compound; system; functional; remark; ⁷¹Ga QCC (C_Q) [MHz]; quadrupolar asymmetry parameter ηQ
low-density amorphous InGaZnO4 (4.75 g/cm³); "Ga atom (bonded to 4 O; 3.04 Å from the defect) at interstitial H (charge -1; as H on metal; nearest metals In at 1.8 Å, Ga at 3.0 Å, Ga at 3.0 Å, In at 3.0 Å and Zn at 3.1 Å)"; DFT (r2SCAN); "such values missed their lab check; a learned potential made the glass; usually not the lowest form at this charge"; -22.4; 0.36
Ga2O3 in the amorphous phase; "Ga atom (bonded to 5 O; 2.91 Å from the defect) (the higher in coupling of 2 such) at an O vacancy holding two H (charge 0; as two H on metals; the missing O was bonded to 3 Ga; nearest metals Ga at 1.6 Å, Ga at 1.8 Å, Ga at 2.7 Å, Ga at 2.8 Å and Ga at 3.4 Å)"; DFT (r2SCAN); "such values missed their lab check; a learned potential made the glass"; 17.3; 0.54